La(CN2)Cl (No. 11) by r2SCAN+rVV10 -> depth of the hole polaron level 1.07 eV, self-trapped hole (STH) binding energy 0.41 eV
SrTa2Sb2O9 (No. 42) by r²SCAN -> depth of the hole polaron level 1.82 eV, self-trapped hole (STH) binding energy 0.71 eV
cubic CaSiO3 perovskite by r²SCAN -> depth of the hole polaron level 1.28 eV, self-trapped hole (STH) binding energy 0.21 eV, depth of the self-trapped hole level on O 1.28 eV
Zr3TiO8 (No. 121) by r²SCAN -> depth of the hole polaron level 1.48 eV, self-trapped hole (STH) binding energy 0.44 eV, depth of the self-trapped hole level on O 1.48 eV
Na2Se2O7 (No. 2) by r2SCAN+rVV10 -> depth of the hole polaron level 3.32 eV, self-trapped hole (STH) binding energy 0.936 eV
Cd4OF6 (No. 137) by r²SCAN -> depth of the hole polaron level 1.85 eV, self-trapped hole (STH) binding energy 0.80 eV
TiGeO4 (No. 65) by r2SCAN+rVV10 -> depth of the hole polaron level 0.81 eV, self-trapped hole (STH) binding energy 0.05 eV
Bi2Al4O9 (No. 55) by r²SCAN -> depth of the hole polaron level 1.74 eV, self-trapped hole (STH) binding energy 0.55 eV